DFT results

At the r²SCAN+D4 level, ordered Ga0.75Al0.25Se (P63mc) shows an E_form of -0.72 eV/atom. At the r²SCAN level, a (1 0 1)-oriented surface of GaOF (P41212) shows an IP of 8.53 eV.